First-principles data

SrCd6ZnAg3 [Amm2, No. 38], external pressure of 6 GPa / HSE06 / electronic DOS in a window of about ±0.4 eV centered on the Fermi energy: 0.337 states/eV per atom
La4GePTe2 [Imma, No. 74], Imma ordering, 62% unlike pairs / PBEsol / electronic DOS in a window of about ±0.4 eV centered on the Fermi energy: 0.398 states/eV per atom / shear modulus (VRH average): 34.54 GPa / E_Hill: 88.11 GPa / largest normal-mode wavenumber at the simulation cell's Brillouin-zone center: 239.0 cm⁻¹ / E − E(P2/m ordering): 24.24 meV/atom / Poisson's ratio (Voigt–Reuss–Hill average): 0.276
IrPtRh4Ni2Al8 [Imm2] / vdW-DF-cx / electronic DOS in a window of about ±0.4 eV centered on the Fermi energy: 0.459 states/eV per atom
CrPt2Ga [P4/mmm] / r²SCAN+SOC / electronic DOS in a window of about ±0.4 eV centered on the Fermi energy: 0.308 states/eV per atom / maximum local spin moment: 3.611 μ_B / maximum magnitude of the site-projected orbital moment: 0.045 μ_B
La8Sb3As2S3 [C2/m, No. 12] / r2SCAN / electronic DOS in a window of about ±0.4 eV centered on the Fermi energy: 0.373 states/eV per atom
PbTa7O9 [P4/mmm, No. 123] / LDA / electronic DOS in a window of about ±0.4 eV centered on the Fermi energy: 0.257 states/eV per atom
naldrettite (Pd2Sb) / PBEsol / electronic DOS in a window of about ±0.4 eV centered on the Fermi energy: 0.288 states/eV per atom / shear modulus (VRH average): 45.27 GPa / E_Hill: 123.4 GPa / Poisson's ratio (Voigt–Reuss–Hill average): 0.363 / vL (polycrystal): 4.418 km s⁻¹ / S-wave velocity of the polycrystalline material: 2.046 km s⁻¹
FeCuSn [Cmcm, No. 63] / PBEsol / electronic DOS in a window of about ±0.4 eV centered on the Fermi energy: 0.627 states/eV per atom / maximum local spin moment: 2.201 μ_B
Ca2CrP3 [P-1, No. 2], ε_biax = -2% in the (001) plane / SCAN+rVV10 / electronic DOS in a window of about ±0.4 eV centered on the Fermi energy: 0.392 states/eV per atom
Ti2Al3Ru3 [R-3m, No. 166] / r2SCAN / electronic DOS in a window of about ±0.4 eV centered on the Fermi energy: 0.773 states/eV per atom / shear modulus (VRH average): 69.51 GPa / E_Hill: 183.5 GPa / elastic constant C11: 278.1 GPa / elastic constant C12: 124.3 GPa / elastic constant C13: 101.5 GPa
TiCoSi [Pnma], -1% uniaxial strain along [100] / WC / electronic DOS in a window of about ±0.4 eV centered on the Fermi energy: 0.765 states/eV per atom
Zr5Sn4 [P6_3/mcm, No. 193] / r2SCAN / electronic DOS in a window of about ±0.4 eV centered on the Fermi energy: 0.522 states/eV per atom
InFeIr2 [Pm-3m, No. 221] / vdW-DF-C09 / electronic DOS in a window of about ±0.4 eV centered on the Fermi energy: 0.793 states/eV per atom / spin polarization near EF: -48.65 % / maximum local spin moment: 3.141 μ_B
MgPt2Ni [P4/mmm, No. 123], magnetic ordering: ferromagnetic / HSE06 / electronic DOS in a window of about ±0.4 eV centered on the Fermi energy: 0.309 states/eV per atom / spin polarization near EF: -38.83 % / maximum local spin moment: 1.265 μ_B
RhAgP2O8 [C2/m], +2% biaxial strain in the (001) plane / PBEsol / electronic DOS in a window of about ±0.4 eV centered on the Fermi energy: 0.520 states/eV per atom / maximum local spin moment: 0.023 μ_B
Ti6W5Al [Immm, No. 71], uniaxial strain ∥ [100]: +3% / PBEsol / electronic DOS in a window of about ±0.4 eV centered on the Fermi energy: 1.093 states/eV per atom / strain energy: 6.821 meV/atom / applied uniaxial stress (σ > 0 for tension): 5.247 GPa